Simulation summary

Within revPBE, covellite copper monosulfide (+2.4% [0001] uniaxial strain) is found to have a density of states N(E) averaged over approximately EF ± 0.4 eV of 0.346 states/eV per atom, an energy relative to the unstrained structure of 4.275 meV per atom and a uniaxial stress (+ tensile, − compressive) of 3.047 GPa.
Within DFT-PBE, TaNb3O8 [Cmmm] (+2% biaxial strain in the (001) plane) is found to have a density of states N(E) averaged over approximately EF ± 0.4 eV of 0.437 states/eV per atom and an average in-plane stress (σxx + σyy)/2 (tensile > 0) of 6.441 GPa.
Within DFT-PBEsol, SnSTe [F-43m] is found to have a density of states N(E) averaged over approximately EF ± 0.4 eV of 0.340 states/eV per atom, a GH of 7.67 GPa, a Hill-averaged Young's modulus of 21.45 GPa, a C11 of 46.97 GPa, a C12 of 29.12 GPa and a C44 of 6.93 GPa.
Pb₂Si₆C₇Ge [P3m1] was studied in GFN1-xTB (tight binding), where its density of states N(E) averaged over approximately EF ± 0.4 eV equals 0.252 states/eV per atom.
Within DFT-PBEsol, BeVMn [Ama2] ((001) biaxial strain, ε = +1.5%) is found to have a density of states N(E) averaged over approximately EF ± 0.4 eV of 0.864 states/eV per atom and an average in-plane stress (σxx + σyy)/2 (tensile > 0) of 5.944 GPa.
HfIr3Rh3As4 [Amm2] was studied in DFT-PBE, where its density of states N(E) averaged over approximately EF ± 0.4 eV equals 0.510 states/eV per atom.
Within DFT-PBE, VFe₆Co₅ [Cmmm] (remark: doubtful) is found to have a density of states N(E) averaged over approximately EF ± 0.4 eV of 0.789 states/eV per atom, a DOS spin polarization near EF of -43.63 % and a maximum atom-resolved spin moment of 2.793 Bohr magnetons.
Sn3CdSe4 [C2/m] was studied in rev-vdW-DF2, where its density of states N(E) averaged over approximately EF ± 0.4 eV equals 0.085 states/eV per atom.
Within DFT (LDA), CoNi₃Si₈ [P4/mmm] is found to have a density of states N(E) averaged over approximately EF ± 0.4 eV of 0.192 states/eV per atom.
Co4Ge7Si [C2] (+1.5% uniaxial strain along [100]) was studied in RPBE, where its density of states N(E) averaged over approximately EF ± 0.4 eV equals 0.421 states/eV per atom.
TiPd₄Te₆Se₄ [P3m1] was studied in rev-vdW-DF2, where its density of states N(E) averaged over approximately EF ± 0.4 eV equals 0.509 states/eV per atom.
TaMo₃S₈ [P-6m2] was studied in GFN1-xTB (tight binding) (remark: doubtful: it relaxed to a cell whose proportions differ from the given one's by over 8%), where its density of states N(E) averaged over approximately EF ± 0.4 eV equals 0.228 states/eV per atom.
AuAgAl4 [Cccm] was studied in DFT-PBEsol, where its density of states N(E) averaged over approximately EF ± 0.4 eV equals 0.342 states/eV per atom.
Al₂NCl [P3m1] (using the Ga₂NCl cell parameters) was studied in rVV10 (remark: doubtful), where its density of states N(E) averaged over approximately EF ± 0.4 eV equals 0.100 states/eV per atom.
Sn₂CdO₃ [P4/nmm] (using the Sn₂ZnO₃ cell parameters) was studied in rev-vdW-DF2, where its density of states N(E) averaged over approximately EF ± 0.4 eV equals 0.207 states/eV per atom.
SnMo3Se8 [Imm2] was studied in rev-vdW-DF2, where its density of states N(E) averaged over approximately EF ± 0.4 eV equals 0.269 states/eV per atom.